DFT results

Formula, Space group, System, Functional, Remark, Substitution energy [eV]
OPaS, "F-43m, #216", "As atom occupying a S lattice site (AsS), 1/8 substitution", r2SCAN+SOC, -, 2.0
Si4Ge3C, P-43m, "Mg substituting for Si, 1 in 16", SevenNet-0 (machine-learned potential), -, 0.1
rutile chromium dioxide, "P4_2/mnm, #136", "Al atom occupying a Cr lattice site (AlCr), 1/8 substitution", DFT-PBEsol, -, -1.9
gallium(II) sulfide (GaS), -, "As atom occupying a S lattice site (AsS) in a sheet, 1/18 substitution", DFT-PBEsol, -, 2.1
NaNO2, Imm2, "Se substituting for N, 1 in 8", DFT-PBEsol, -, -0.2
Ge3N8Si3, "C2, #5", "Sb atom occupying a Ge lattice site (SbGe) (site 2 of 2), 1/6 substitution", MACE-MPA-0 (machine-learned potential), -, 2.5
Mg2Zn3O5, R3m, "Cl substituting for O (site 2 of 5), 1 in 15", DFT-PBE, -, 2.5
CsCl-type ruthenium monosilicide, -, "Ga atom occupying a Si lattice site (GaSi), 1/16 substitution", DFT (LDA), doubtful: it includes the strain energy of another functional's geometry, 0.4